First-principles data

[AM05] tetragonal La5Si3 in I4/mcm: La spin magnetic moment ms = 0.00 μ_B